Simulation summary

cubic Fr2NiF6 [Fm-3m] was studied in hybrid DFT (HSE06), where its heat of formation equals -2.30 eV atom⁻¹. monoclinic YAlTa2O8 [P2] was studied in RPA@r²SCAN, where its heat of formation equals -3.29 eV atom⁻¹. Within r²SCAN+rVV10, CeRu4Sb12 [Im-3] is found to have a heat of formation of -0.39 eV atom⁻¹. Within DFT (LDA), monoclinic GeS [P21/m] (remark: doubtful: it relaxed to a cell whose proportions differ from the given one's by over 8%) is found to have a heat of formation of -0.36 eV atom⁻¹. As measured, GeS (Pnma) has a formation enthalpy of -69 kJ/mol (298 K). hexagonal ZnSe [P63/mmc] was studied in DFT (r2SCAN) (remark: doubtful: it includes the strain energy of another functional's geometry), where its heat of formation equals -0.51 eV atom⁻¹. As measured, ZnSe (α, F-43m) has a formation enthalpy of -164.5 kJ/mol, or -0.8525 eV/atom (298.15 K, vapour pressure). tetragonal Fe3InCd2 [P4/mmm] was studied in DFT (r2SCAN), where its heat of formation equals 0.31 eV atom⁻¹. Within DFT (r2SCAN), orthorhombic Ti2NbCo3 [Amm2] (remark: doubtful: it includes the strain energy of another functional's geometry) is found to have a heat of formation of 0.13 eV atom⁻¹. monoclinic Sn3Ge3STe5 [Cm] was studied in DFT (PBEsol), where its heat of formation equals -0.19 eV atom⁻¹. Within DFT (PBEsol), trigonal ordered Hf0.8Zr0.2S1.6Te0.4 [P3m1] (remark: doubtful: it includes the strain energy of another functional's geometry) is found to have a heat of formation of -1.49 eV atom⁻¹. rhombohedral Cd7STe6 [R3m] was studied in hybrid DFT (HSE06), where its heat of formation equals -0.59 eV atom⁻¹. Within hybrid DFT (HSE06), tetragonal UPt5Al2 [I4/mmm] (remark: doubtful: it includes the strain energy of another functional's geometry) is found to have a heat of formation of -1.18 eV atom⁻¹. Within MACE-MPA-0 (machine-learned potential), monoclinic PbGe2Si3N8 [Pm] is found to have a heat of formation of -0.37 eV atom⁻¹. monoclinic Ca2Ru3O8 [C2/m] was studied in DFT (LDA) (remark: doubtful: it includes the strain energy of another functional's geometry), where its heat of formation equals -2.03 eV atom⁻¹. Within DFT (r2SCAN), rhombohedral ordered Mg0.6Hg0.4S0.2Te0.8 [R3m] is found to have a heat of formation of -0.75 eV atom⁻¹. Within AM05, IrMn8 [I4/mmm] (remark: not the ground state; doubtful: it includes the strain energy of another functional's geometry) is found to have a heat of formation of -0.03 eV atom⁻¹. Within DFT (r2SCAN), rhombohedral BaAgCu2 [R-3m] is found to have a heat of formation of -0.05 eV atom⁻¹. Within PET-OMAD-S+D3(BJ) (machine-learned potential), trigonal Hf2SnSSe5 [P3m1] is found to have a heat of formation of -1.05 eV atom⁻¹. Within hybrid DFT (HSE06), monoclinic Sc3Te2Se2 [C2/m] is found to have a heat of formation of -1.68 eV atom⁻¹. Within BEEF-vdW, monoclinic Ta2Ru3 [C2/m] (remark: doubtful: it includes the strain energy of another functional's geometry) is found to have a heat of formation of -0.14 eV atom⁻¹. monoclinic CrMoIr2 [P2/m] was studied in DFT (r2SCAN) (remark: doubtful: it includes the strain energy of another functional's geometry), where its heat of formation equals -0.17 eV atom⁻¹. trigonal SnPt4S3Se7 [P3m1] was studied in rev-vdW-DF2, where its heat of formation equals -0.38 eV atom⁻¹. Hf2Ti2C3 [C2/m] was studied in DFT (PBEsol), where its heat of formation equals -0.89 eV atom⁻¹. orthorhombic YScAlN3 [Imm2] was studied in r²SCAN+rVV10 (remark: doubtful: it includes the strain energy of another functional's geometry), where its heat of formation equals -1.75 eV atom⁻¹. Within MS-PBEl, hexagonal V2GaSi [P63/mmc] (remark: doubtful: it includes the strain energy of another functional's geometry) is found to have a heat of formation of 0.02 eV atom⁻¹.